{"formula": "Cd5 S4 Se1(01-120) slab", "sg": "R3m", "xc": "r²SCAN+rVV10", "semilocal electron affinity [eV]": 4.82, "semilocal ionisation energy [eV]": 5.98}
{"formula": "B2 RhGa", "sg": "Pm-3m", "xc": "r²SCAN+rVV10", "shear modulus [GPa]": 81, "Young's modulus [GPa]": 216}
{"formula": "Cd1 S2 Zn1", "sg": "P-4m2", "case": "neutral Zn vacancy", "xc": "DFT-r2SCAN", "change of the net moment by a vacancy [μB]": 0.00}
{"formula": "PdAuSn2", "sg": "P-3m1", "xc": "RPBE", "remark": "on (10−10)", "double layer's capacitance in RPBE [μF/cm²]": 21.1, "potential of zero charge in RPBE [V]": -0.53}
{"formula": "S7 Sc5", "sg": "C2/m", "case": "C interstitial", "xc": "DFT-r2SCAN", "binding energy of one added C atom [eV]": -3.03, "volume that one added C atom takes up [Å³]": 15.0, "change of the cell's net moment with one C atom added [μB]": 0.00}
{"formula": "As32 Be16 Ge8 Sn7 W1", "sg": "P-4", "xc": "DFT-r2SCAN", "shear modulus [GPa]": 50, "Young's modulus [GPa]": 123}
{"formula": "HgInGaS4", "sg": "I-4", "xc": "DFT-r2SCAN", "formation energy [eV/atom]": -0.64}
{"formula": "Ag3PbP7", "sg": "P21/m", "xc": "HSE06 with spin-orbit coupling where it matters, averaged at 300 K, over all directions", "mean hole mass in HSE06 [mₑ]": 0.72}